Calculated properties

Ca2AlVO5 (Cm) | r2SCAN+U | single-crystal elastic constant C11: 257 GPa | single-crystal elastic constant C12: 83.5 GPa | single-crystal elastic constant C13: 107 GPa | single-crystal elastic constant C22: 233 GPa | single-crystal elastic constant C23: 88.8 GPa | single-crystal elastic constant C33: 251 GPa
Ta2Pt9Al (No. 123) | r²SCAN | minimum tantalum–platinum bond distance d_min: 2.73 angstrom | minimum platinum–aluminum bond distance d_min: 2.79 angstrom | minimum Pt–Pt interatomic distance: 2.79 angstrom
Ru2Sb3Te (No. 6) | r²SCAN | net magnetization: 0.00 μ_B/atom
Ba5IrAg2 (C2/c) | r²SCAN | ΔH_f: -0.20 eV per atom
Ni3InN (Pm-3m) | r²SCAN | reflectivity for light of wavelength 450 nm: 39 % | reflectivity for light of wavelength 550 nm: 38 % | reflectivity for light of wavelength 633 nm: 34 % | reflectivity for light of wavelength 650 nm: 35 %
Y12Ni5In (No. 71) | r²SCAN | incompressibility: 58 GPa
Mg8IrPt2 (No. 12) | r²SCAN | incompressibility: 64 GPa
MnFeF5·2H2O (Imma) | r2SCAN+U | effective DOS N_v (T = 300 K): 1.9e+20 cm^-3 | energy separation to the next valence band of the same spin: 0.03 eV | absolute VBM↑–VBM↓ separation: 1.76 eV
Zr8Rh (I4/mmm) | r²SCAN | average Bader charge of Zr: 0.24 e | average Bader charge of Rh: -1.90 e
BiMgF5 (No. 71) | r2SCAN shifted to the HSE06 gap with spin–orbit coupling | refractive index along the a axis at 589 nm: 1.63 | refractive index at 589 nm for light polarized along b: 1.59 | real part of the refractive index for E ∥ c at 589 nm: 1.64
Na2LiGaAs2 (No. 64) | r2SCAN shifted to the HSE06 gap | n_∞: 2.90 | ε_inf: 8.42 | real part of the complex refractive index at 589 nm: 3.51 | birefringence Δn at long wavelengths: 0.204 | optical birefringence at 589 nm: 0.378 | photon energy at which the direct absorption coefficient reaches 1 μm⁻¹: 1.62 eV
La5U2S12 (No. 12) | r2SCAN+rVV10 | N(E_F) including spin-orbit coupling: 0.11 per eV per atom
Y2PdAl8 (No. 123) | r²SCAN | imaginary part of the interband dielectric function at 0.5 eV: 25 | imaginary part of the interband dielectric function at 0.75 eV: 18 | imaginary part of the interband dielectric function at 1 eV: 21 | imaginary part of the interband dielectric function at 1.25 eV: 24 | imaginary part of the interband dielectric function at 1.5 eV: 27 | imaginary part of the interband dielectric function at 2 eV: 26
Mn2GeSe4 (Pnma) | r²SCAN | Se 4p-band center vs. VBM (occupied states): -3.21 eV
KSn2(PO4)3 (R-3c) | r²SCAN | single-crystal elastic constant C11: 191 GPa | single-crystal elastic constant C12: 96.3 GPa | single-crystal elastic constant C13: 104 GPa | single-crystal elastic constant C33: 185 GPa | single-crystal elastic constant C44: 65.9 GPa | single-crystal elastic constant C14: -17.6 GPa
C8H5NO4 (No. 33) | r2SCAN+rVV10 | per-atom electron population of the occupied C(2p) states: 2.7 | C 2p-band center vs. VBM (occupied states): -4.36 eV | per-atom electron population of the occupied H(1s) states: 0.7 | H 1s-band center vs. VBM (occupied states): -5.04 eV | per-atom electron population of the occupied O(2p) states: 4.4 | O 2p-band center vs. VBM (occupied states): -2.96 eV